Computed values

Within HSE06 on r²SCAN geometries, a Ga atom (bonded to 4 O; 3.55 Å from the defect) at an O vacancy holding two H (charge +2; as one H on metal and a hydroxyl; the missing O was bonded to 2 Ga and 1 Zn; nearest metals Ga at 2.0 Å, Zn at 2.1 Å, Ga at 2.5 Å, Ga at 3.1 Å and In at 3.4 Å) in amorphous InGaZnO4 (remark: such values missed their lab check; a learned potential made the glass) is found to have a ⁷¹Ga C_Q of 20.2 MHz.

Within optB88-vdW//rev-vdW-DF2, N(CH3)2* + NH3* → HN(CH3)2* + NH2* on Mo(321) (remark: the same calculation in rev-vdW-DF2 missed its lab check) is found to have a barrier height from the separately adsorbed reactants of 0.92 eV.

Within harmonic transition-state theory on rev-vdW-DF2, the reaction Al(N(CH3)2)(C2H5)2* → Al(C2H5)2* + N(CH3)2* on Al-terminated Al3Ti(110) (remark: this method missed its lab check on barriers) is found to have a log10 kf(200 °C) in s⁻¹ of 2.4, a log10 kf(300 °C) in s⁻¹ of 4.3, a log10 kf(400 °C) in s⁻¹ of 5.6, a log10(k_rev/s⁻¹) at 300 °C, per site at unit coverages of 3.6 and a log10 of the reactive sticking coefficient at 300 °C of -0.1.

Pca2₁ ZrO2 with 3.12% Be on cation sites, compensated by vacancies on 1.56% of O sites ((001) film, εxx = εyy = -2%, single SQS cell (Zr31BeO63)) was studied in r²SCAN+rVV10, where its Z*(Be), mean equals 2.02 e, its Z*(Zr), mean equals 5.37 e and its Z*(O), mean equals -2.67 e.

Within ωB97M-V without VV10//ωB97X-D3(BJ), gaseous Zr(NCO)4 (name: tetrakis(isocyanato)zirconium) (remark: not checked against measurements) is found to have an isotropic static electronic polarizability of 20.5 Å3.

An ordered monolayer of the amine C12H27N (R-NH2 → RNH2*, R = dodecyl) on (-111) face of bare monoclinic HfO2 (2.29 molecules/nm², 1 per cell) was studied in rev-vdW-DF2, where its tail gauche bond count equals 0 per cell, its average number of bonds anchoring the adsorbate to the surface equals 1 per molecule and its adsorbate nitrogen to surface hafnium bond length equals 2.36 Å.

W(CO)6 adsorbed on a full inhibitor layer of (dimethylamino)trimethylsilane (bound by SiMe3(NMe2) + H* → SiC3H9* + C2H7N; 2.7 per nm²), less one molecule per cell, on a-Al2O3 with a surface OH coverage of 7.2 per nm² (cell footprint 1.11 nm²) was studied in rev-vdW-DF2//r²SCAN+rVV10 (remark: not checked against measurements; one patch of a glass that a learned potential made; the slab has a lower form), where its molecular adsorption energy, E(surface + molecule) − E(surface) − E(molecule) equals -0.50 eV.

1/2[1-10](111) slip in zinc telluride (space group F-43m) (shuffle set, p = 10×10²⁰ cm⁻³) was studied in PBEsol on r²SCAN geometries (remark: not checked against measurements), where its unstable stacking energy, atoms relaxed only perpendicular to the fault plane equals 691 mJ/m².

Within ωB97X-D3(BJ), the gas-phase reaction Hf(CH3O)3Cp + cyclo[NHSiH2NHSiH2] → Hf(cyclo[NSiH2NHSiH2])(CH3O)3 + CpH (second reactant: a molecular model of a silazane ring of two Si; surface modeled: silicon nitride) (remark: a structure keeps a stray imaginary mode) is found to have a length of the reacting H–N bond in the second reactant of 1.00 Å and a Mayer's bond order for the reacting hydrogen-nitrogen bond in the second-listed reactant of 0.96.

Substitutional vanadium on the Ga site in zinc-blende gallium arsenide (Δμi = 0 for all elements, relative to the elemental phases) was studied in rev-vdW-DF2 with HSE06 band edges (remark: not checked against measurements), where its defect formation energy E^f for a mid-gap Fermi level equals 1.28 eV and its lowest-formation-energy charge state at midgap equals 0.00 e.

Within ωB97M-V without VV10//ωB97X-D3(BJ), gaseous SiMe(NC4H8) (name: methyl(pyrrolidino)silicon) is found to have a dipole moment of 2.38 D.

SiMeCl3 adsorbed on a free monolayer of MoS2 (molecular adsorbate, areal density 0.72 nm⁻²) was studied in HSE06-D3//r²SCAN+rVV10 (remark: not checked against measurements), where its electronic adsorption energy ΔE_ads, exothermic negative equals -0.60 eV.

the gas-phase dissociative ionization e⁻ + Al(MeCp)Me2 → Al(MeCp)Me⁺ + CH3 + 2 e⁻ was studied in PBE0-D3(BJ)//ωB97X-D3(BJ) (remark: not checked against measurements), where its thermodynamic threshold energy at 0 K equals 8.11 eV.

Within ωB97X-D3(BJ), the insertion channel of the gas-phase SiH2 + SiHCl3 reaction leading to SiH2ClSiHCl2 is found to have a change in entropy from reactants to products at 298 K and 1 bar of -137.8 J/(mol K) and a ZPE contribution to the enthalpy of reaction of 15.3 kJ/mol.

gaseous GeF4(PMe3)⁻ (doublet, in loosely held pieces, anion of: tetrafluoro(trimethylphosphine)germanium) was studied in ωB97X-D3(BJ), where its E_ZPE equals 3.325 eV.

Within r2SCAN meta-GGA, an O atom (bonded to 4 In at 2.11 to 2.26 Å) in non-crystalline In-Ga oxide of metal composition In:Ga = 3:1 (no defects, quench #1) (remark: such values missed their lab check; a learned potential made the glass) is found to have an oxygen-17 quadrupolar coupling C_Q of -2.80 MHz and an asymmetry ηQ of the quadrupole coupling tensor of 0.84.

Within transition-state theory on optB88-vdW//r²SCAN+rVV10, MoCl5 adsorbed on a full inhibitor layer of bis(dimethylamino)dimethylsilane (bound by SiMe2(NMe2)2 + H* → SiC4H12N* + C2H7N; 2.1 per nm²), less one molecule per cell, on amorphous SiO2 with 4.1 OH per nm² (1.45 nm² cell, gas at 10 Pa) (remark: not checked against measurements; a better pose may have been missed; one patch of a glass that a learned potential made; the reference layer relaxed to a lower form; the slab has a lower form; with estimated vibrations) is found to have a common logarithm of the fraction of sites occupied by the intact molecule at equilibrium at 400 °C, disregarding reactions of -7.4.

Within RPBE on r²SCAN+rVV10 geometries, an IrAl(001)/BaTiO3(001)/IrAl(001) capacitor (P4mm film, Ir-terminated electrodes) under short-circuit boundary conditions (17 cation layers, TiO2-terminated, CsCl-type IrAl strained to match the film, abrupt interfaces, single domain) (remark: the same calculation in r2SCAN+rVV10 missed its lab check; the electrode is strained by up to 6.2%; carriers spilled into the film in r2SCAN+rVV10, so barriers and fields reflect a pinned band edge, not the interface; includes any change in the interface's bonding) is found to have an electron barrier change ΔΦn upon polarization switching (away from the electrode minus toward it) of 0.46 eV.

the decomposition N(CH3)3* → CH3N(CH2)CH3* + H* over Ni-terminated δ-Ni2Si(100), indexed with b < a < c was studied in r²SCAN+rVV10//rev-vdW-DF2 (remark: the same calculation in rev-vdW-DF2 missed its lab check), where its Ea from the adsorbed reactant equals 1.06 eV and its transition-state energy referenced to the vapor-phase reactant equals -0.64 eV.

rutile TiO2 with 3 Sc substituting for Ti and 1 Sc interstitial per 16 formula units (most stable configuration found, fully relaxed cell, P1 symmetry) was studied in DFT (PBEsol) (remark: not checked against measurements; the rutile cell can't hold a distortion that may lower it), where its min. optical phonon freq. at Γ (49 atoms/cell, no NAC) equals 84 cm⁻¹ and its highest optical phonon frequency at q = 0 (49-atom cell, no non-analytical correction) equals 836 cm⁻¹.

the separation of gas-phase B(NH2) into neutral B and NH2 fragments was studied in CCSD(T)//ωB97X-D3(BJ) (remark: not checked against measurements), where its D_0 equals 5.50 eV.

Substitutional Rh on the Al site in ruthenium aluminide (space group Pm-3m) was studied in RPBE + defect scattering theory (remark: not checked against measurements), where its residual resistivity per atomic percent in the dilute limit equals 7.21 μΩ cm per at.%.

Within DLPNO-CCSD(T)/CBS//B3LYP-D4 plus ωB97M-V/SMD solvation, the aqueous-phase conversion of H3PO4 and Zr(OH)3(NHZr(OH)3) to Zr(OH)3(OP(O)(OH)2) and Zr(OH)3(NH2) (undissociated solutes at 1 mol L⁻¹ in pure water, no explicit solvent molecules) (remark: checked against only a few measurements) is found to have a G(products) − G(reactants) at 25 °C of -102.0 kJ/mol.

TiOsGe (space group Ima2) (r2SCAN-optimized geometry with lattice parameters c < a < b) was studied in HSE06 + Boltzmann transport with a constant relaxation time (remark: the same calculation in r2SCAN missed its lab check on Hall coefficients for a constant mean free path; the mean Hall coefficient's sign depends on the scattering that is assumed; so anisotropic that a polycrystal's value can lie far from the mean), where its initial slope dρ_H/dB of the ordinary Hall resistivity for B ∥ a at 295 K (negative if electron-like) equals -10.1 ×10⁻¹⁰ m³/C, its ordinary Hall coefficient R0 at 295 K in a weak field parallel to b (negative for electron-like carriers) equals 10.6 ×10⁻¹⁰ m³/C, its low-field ordinary Hall coefficient RH at 295 K for B ∥ c equals 2.69 ×10⁻¹⁰ m³/C and its direction-averaged initial slope dρ_H/dB of the ordinary Hall resistivity at 295 K (negative if electron-like) equals 1.05 ×10⁻¹⁰ m³/C.